First-principles data

| crystal | functional | remark | E$_{form}$ using PH$_3$ gas and H$_2$ gas as references [eV] |
|---|---|---|---|
| P2_ads on molybdenum (110) | RPBE//rev-vdW-DF2 | the same calculation in rev-vdW-DF2 missed its lab check; some starts fell apart, so it may be short-lived | -2.73 |